DFT results

- GaInAs2 at −0.7% strain: VASP (HSE06, coarse mesh) log10 of the direct hole Auger coefficient C_p -27.72 cm⁶/s, height of the lowest side valley (X or L) 0.576 eV
- AlIn3Sb4 structure under an imposed strain of +1.15%: golden rule with model ε(q) on k·p from HSE with spin-orbit coupling, exact exchange interpolated by composition log10 of the direct hole Auger coefficient C_p -29.56 cm⁶/s
- Ga3InAs4 at +1.35% strain: VASP (HSE06, coarse mesh) log10 of the direct hole Auger coefficient C_p -28.07 cm⁶/s, height of the lowest side valley (X or L) 0.582 eV